crystal & symmetry & system & functional & remark & E$_{surf}$ [J/m2] \\
\hline
tetragonal Ba$_4$In$_2$Te$_2$S$_5$ & P4/mbm, No. 127 & (211)-oriented surface & r2SCAN+rVV10 & - & 0.66 \\
orthorhombic Ag$_2$GeSeS$_2$ & Cmc2$_1$, No. 36 & (010)-oriented surface & r2SCAN+rVV10 & - & 0.37 \\
trigonal Ca$_9$Ge$_3$O$_2$ & P-3m1, No. 164 & (01-11)-oriented surface & r2SCAN & - & 0.87 \\
Pd$_9$Mn$_2$Y(001) & P4/mmm & - & r2SCAN & - & 1.64 \\
tetragonal W$_3$Si$_4$ & I4/mmm, No. 139 & (001)-oriented surface & r2SCAN & - & 2.61 \\
rhombohedral Li$_2$AgGa$_2$ & R-3m, No. 166 & (01-12)-oriented surface & r2SCAN & - & 0.69 \\
orthorhombic Bi$_2$TeO$_6$ & Cmce, No. 64 & (131)-oriented surface & r2SCAN & - & 0.91 \\
rhombohedral As$_4$Te$_3$Se$_3$ & R3m, No. 160 & (11-20)-oriented surface & r2SCAN+D4 & - & 0.42 \\
zinc blende CdS & - & (211)-oriented surface & r2SCAN & - & 0.63 \\
rhombohedral MnFe$_8$ & R-3, No. 148 & (21-31)-oriented surface & r2SCAN & - & 2.34 \\
monoclinic SrAu$_2$Sb$_2$ & P2$_1$/m, No. 11 & (110)-oriented surface & r2SCAN+rVV10 & - & 0.65 \\
tetragonal Th$_2$Rh$_2$Cd & P4/mbm, No. 127 & (201)-oriented surface & r2SCAN+rVV10 & - & 1.40 \\
LiNbO3-type ZnSnO$_3$ & - & (10-14)-oriented surface & r2SCAN & may be polar & 1.60 \\
orthorhombic BaNd$_2$NiO$_5$ & Immm, No. 71 & (013)-oriented surface & r2SCAN+U & - & 0.96 \\
tetragonal La$_2$ZnBi$_4$ & P-4m2, No. 115 & (101)-oriented surface & r2SCAN & - & 0.69 \\
tetragonal HfSiSe & P4/nmm, No. 129 & (001)-oriented surface & r2SCAN & - & 0.08 \\
Hf2S & P63/mmc & (20-21) surface & r2SCAN+rVV10 & - & 2.14 \\
hexagonal W$_5$N$_6$ & P6$_3$/mcm, No. 193 & (11-21)-oriented surface & r2SCAN & - & 2.77 \\
orthorhombic La$_3$Ir & Pnma, No. 62 & (021)-oriented surface & r2SCAN & - & 0.81 \\
trigonal Hf$_3$MoZn$_2$ & P-3m1, No. 164 & (12-32)-oriented surface & r2SCAN & - & 2.24 \\
τ-MnAl & P4/mmm & (110) surface & r2SCAN & - & 1.79 \\
Bi3Se2S2 & C2/m & (201) surface & r2SCAN+rVV10 & perhaps lowered by a distortion & 0.27 \\
johannsenite (CaMnSi$_2$O$_6$) & - & (11-1)-oriented surface & r2SCAN+U & - & 1.04 \\
triclinic In$_5$PbSb$_3$Te & P1, No. 1 & (010)-oriented surface & r2SCAN+rVV10 & - & 0.56 \\